According to r2SCAN+rVV10, the band of the C-O stretch of O bonded to C and Hf (mixed with the rock of CH3 bonded to C; the higher in wavenumber of 2 such; one mode per cell) at the reacting site after the step O-H* + Hf(OiPr)4 → O-Hf(OiPr)3* + iPrOH on hydroxylated α-cristobalite SiO2(101) (single silanols, 4.9 OH/nm²) (computational cell 1.6 nm² in area) (remark: such values missed their lab check in r2SCAN+rVV10; the product may have lower forms) has a harmonic wavenumber of 1167 cm-1.